Simulation summary

Task: estimate the r2SCAN+rVV10//rev-vdW-DF2 result for the reaction H2* + Cl* → HCl* + H* on Al/Co-terminated CoAl(110) (remark: not checked against measurements; the slab's lower magnetic state isn't used).
Answer: reaction energy with each species adsorbed separately 0.64 eV